| compound | space group | theory | remark | result |
|---|---|---|---|---|
| KAg2SbS4(001) | I-42m, No. 121 | r²SCAN+rVV10 | - | γ_surf 0.3 J m⁻² |
| Ba4InO | Cmcm | vdW-DF-cx | the magnetic order is undecided | total magnetic moment per atom 0.2 μB/atom |
| Dy6Pt2O | P21/c | r²SCAN | - | r2SCAN BTE mean free path Λ_50 at 50% thermal conductivity accumulation at 300 K 25.1 nm; r2SCAN BTE 4ph share of heat-carrying phonon scattering at T = 300 K 12.4 %; relative increase in r²SCAN κ_lat at T = 300 K on removing phonon-isotope scattering 0.09 % |
| Ag2HgGeSeS3 | Pmn21, No. 31 | r²SCAN+rVV10 | - | G 13 GPa; modulus of elasticity 36 GPa |